First-principles data

| compound | space group | theory | remark | highest optical phonon frequency at Γ [1/cm] |
|---|---|---|---|---|
| SrGeN2 | C2/c | r2SCAN meta-GGA | without LO-TO splitting | 779 |